Calculated properties

triclinic MoS8W [P1, no. 1], carriers: holes | HSE06 | hole mass in HSE06, in the lightest direction: 0.35 mₑ | assured density-of-states mass of the holes in HSE06: 0.68 mₑ | complexity factor of the holes in HSE06: 1.3 | assured complexity factor of the holes in HSE06: 1.3 | least vertical distance from the holes' band to the next, near its edge, in HSE06: 0.12 eV
orthorhombic Ge3O8Si [Cmmm, no. 65], carriers: holes | HSE06 | hole mass in HSE06, in the lightest direction: 1.18 mₑ | hole mass in HSE06, in the heaviest direction: 1.85 mₑ | assured density-of-states mass of the holes in HSE06: 1.33 mₑ | complexity factor of the holes in HSE06: 1.0 | assured complexity factor of the holes in HSE06: 1.0 | least vertical distance from the holes' band to the next, near its edge, in HSE06: 0.68 eV
triclinic Hg3O6V2 [P-1, no. 2], carriers: holes | HSE06 | hole mass in HSE06, in the lightest direction: 0.31 mₑ | hole mass in HSE06, in the heaviest direction: 41.26 mₑ | assured density-of-states mass of the holes in HSE06: 3.07 mₑ | complexity factor of the holes in HSE06: 7.7 | assured complexity factor of the holes in HSE06: 7.7 | least vertical distance from the holes' band to the next, near its edge, in HSE06: 1.63 eV